Computed values

According to HSE06, neutral antisite Si on the Ge sublattice (site 3 of 3) in Si5Ge3Sn2 (No. 44) (30-site supercell, all Δμ = 0 relative to the elemental phases) (remark: doubtful: it includes the strain energy of another functional's geometry) has a formation enthalpy of 0.05 eV.
According to rev-vdW-DF2, a neutral Sn vacancy (site 2 of 3) in AgSn5 (Fmmm) (24-atom cell, Sn-rich) (remark: doubtful: it includes the strain energy of another functional's geometry) has a formation enthalpy of 0.22 eV.
According to OFR2, a neutral Pd vacancy (next to 4 Nb and 8 Pd) in CaNbPd6 (P4/mmm) (32-atom cell, from the pure elements) (remark: doubtful: it includes the strain energy of another functional's geometry) has a formation enthalpy of 1.98 eV.
According to PET-OMat-S (machine-learned potential), neutral antisite Rb on the Cs sublattice in CsRb2MgBr5 (No. 71) (36-site supercell, all Δμ = 0 relative to the elemental phases) has a formation enthalpy of 0.23 eV.
According to HSE06, a neutral vacant P site (site 3 of 5) in In5GaP5As (No. 25) (24-site supercell, all Δμ = 0 relative to the elemental phases) (remark: doubtful: it includes the strain energy of another functional's geometry) has a formation enthalpy of 2.77 eV.
At the rVV10 level, a neutral vacant Se site (site 3 of 4) in W3VS4Se4 (No. 156) (36-site supercell, all Δμ = 0 relative to the elemental phases) shows a formation enthalpy of 2.48 eV.
At the PBEsol level, neutral antisite Cl on the At sublattice in La2Cl5At (No. 6) (32-site supercell, all Δμ = 0 relative to the elemental phases) shows a formation enthalpy of -1.36 eV.
At the PBEsol level, neutral antisite Ir on the Zn sublattice in SrIrZnO5 (No. 15) (32-site supercell, all Δμ = 0 relative to the elemental phases) (remark: doubtful) shows a formation enthalpy of 2.27 eV.